Computed values

| formula | symmetry | case | theory | result |
|---|---|---|---|---|
| YNi$_5$ | P6/mmm | - | r2SCAN, from the Fermi surface | average plasma frequency ω$_p$ 4.39 eV |
| ScAlMoO$_6$ | P312 | - | r2SCAN+U | calculated smallest valence-to-conduction band separation at the same k-point 2.53 eV |
| MoO$_3$·H$_2$O | Cc | - | r2SCAN meta-GGA | high-frequency dielectric constant ε$_∞$ 4.10 |
| Be$_2$ZrF$_8$ | I-4m2 | temperature: 300 | Boltzmann equation in PET-OMAD (on a structure that the potential relaxed and DFT didn't) | mean free path above which phonons carry half of the heat at 300 K (Boltzmann transport, machine-learned potential) 24.5 nm |